Calculated properties

Within r2SCAN, orthorhombic Ga3Al2P3S3 (space group Pmm2) is found to have a largest longitudinal e of 0.17 C/m², a largest longitudinal d of 2.4 pC/N, a largest shear d of 6.3 pC/N, a size of hydrostatic d of 0.0 pC/N, a largest longitudinal g of 31.0 mV m/N and a largest thickness coupling k2 of 0.3 %.
ScZr2Ru4Ga (space group R-3m) was studied in r2SCAN, where its resistivity at 300 K equals 14.0 μΩ cm.